DFT results

formula  symmetry  method  result
tetragonal MgNiRh2N  P4/mmm, #123  DFT (r2SCAN)  magnetic moment at the Rh site 0.11 μB; magnetic moment at the N site 0.04 μB
monoclinic K2CmF7  C2/c, #15  DFT (r2SCAN)  Cm magnetic moment 5.12 μB
monoclinic Ni2RhPt8  C2/m, #12  DFT (r2SCAN)  magnetic moment at the Ni site 1.11 μB; magnetic moment at the Rh site 0.80 μB
tetragonal TiVMnN  I4mm, #107  DFT (r2SCAN)  magnetic moment at the Ti site -0.06 μB; magnetic moment at the V site -1.26 μB; magnetic moment at the Mn site 2.32 μB
TlAg2CaF8  P2/m  DFT (r2SCAN)  magnetic moment at the Ag site 0.33 μB
triclinic RbPbTiCl6  P1, #1  r2SCAN+U+rVV10  magnetic moment at the Ti site 0.82 μB
Y2CoOs3  R-3m  DFT (r2SCAN)  magnetic moment at the Y site -0.07 μB; magnetic moment at the Co site 1.50 μB
Ba2YMnO6  Fm-3m  r2SCAN+U  magnetic moment at the Mn site 2.55 μB; magnetic moment at the O site 0.17 μB
orthorhombic Pd4Au  Immm, #71  DFT (r2SCAN)  magnetic moment at the Au site 0.04 μB
monoclinic AgFeF5  C2/c, #15  r2SCAN+U  magnetic moment at the Ag site -0.54 μB; magnetic moment at the Fe site 4.01 μB
NiMnVS4  Imma  DFT (r2SCAN)  magnetic moment at the Ni site -1.02 μB; magnetic moment at the Mn site 3.59 μB; magnetic moment at the V site 1.57 μB
shandite-type Ni3Pb2Se2  R-3m  DFT (r2SCAN)  magnetic moment at the Ni site 0.11 μB
rhombohedral InGa2NpI6  R3, #146  r2SCAN+U  magnetic moment at the Np site 3.86 μB
cubic VRhGa2  Fm-3m, #225  DFT (r2SCAN)  magnetic moment at the V site 2.20 μB; magnetic moment at the Rh site 0.16 μB
La8GaGe5  I-4  DFT (r2SCAN)  magnetic moment at the Ga site 0.13 μB
monoclinic C12H12Br2CuN2  C2/c, #15  r2SCAN+rVV10  magnetic moment at the N site 0.05 μB; magnetic moment at the Cu site 0.58 μB; magnetic moment at the Br site 0.09 μB